Simulation summary

r2SCAN+rVV10 gives the ligand transfer F* + Zn(CH3)2 → CH3* + ZnF(CH3), which hands CH3 to a top Al atom (originally bonded to 3 O and 3 F) on fluorine-passivated α-Al2O3(0001) with 15.3 fluorine atoms per nm² (in-plane supercell area: 1.37 nm2) a C-Al distance at the transition state (a bond that the reaction forms) of 2.00 Å, a Zn-F distance at the transition state (a bond that the reaction forms) of 2.10 Å, a Zn-C distance at the transition state (a bond that the reaction breaks) of 2.25 Å, a F-Al distance at the transition state (a bond that the reaction breaks) of 1.73 Å and a lower bound on the transition state's imaginary frequency of 55 cm-1.